Task: estimate the PBEsol ΔSCF on r²SCAN+rVV10 geometries result for a C atom (in C10H14IrO4; bonded to 3 H and C; one of 4 alike) of the adsorbed product of the step O-H* + Ir(acac)3 → O-Ir(acac)2* + Hacac on hydroxylated α-Al2O3(0001) (15.3 bridging OH/nm²) (coverage 0.73 per nm²) (remark: its lab check passed, but had no case like this; the product may have lower forms).
Answer: BE(C 1s) relative to E_vac of the surface prior to adsorption (single-line experimental calibration) 289.25 eV

Task: estimate the PBEsol ΔSCF on r²SCAN+rVV10 geometries result for a surface C atom (bonded to 3 H and Si; 0.5 Å below the surface's top heavy atom; one of 4 alike) of α-cristobalite SiO2(101) with 4.9 Si-CH3 per nm² (remark: its lab check passed, but had no case like this).
Answer: carbon 1s ionisation energy referred to the vacuum level and calibrated against one measured line 289.21 eV

Q: What does PBEsol ΔSCF on r²SCAN+rVV10 geometries give for a C atom (bonded to H, 2 C and Pd; C-C 1.42 Å, C-Pd 2.06 Å) of gaseous (allyl)(cyclopentadienyl)palladium (PdCp(allyl)) (isolated molecule) (remark: its lab check passed, but lacked some of these elements)?
A: The carbon 1s ionisation energy referred to the vacuum level and calibrated against one measured line is 290.80 eV and the C 1s CLS relative to C coordinated to 4 H in an isolated CH4 molecule is -0.04 eV.

Q: What does PBEsol ΔSCF on r²SCAN+rVV10 geometries give for a C atom (bonded to 3 H and In; one of 2 alike) of gaseous (3-dimethylaminopropyl)dimethylindium (InMe2(dmp)) (isolated molecule) (remark: its lab check passed, but lacked some of these elements)?
A: The carbon 1s ionisation energy referred to the vacuum level and calibrated against one measured line is 288.84 eV and the C 1s CLS relative to C coordinated to 4 H in an isolated CH4 molecule is -2.00 eV.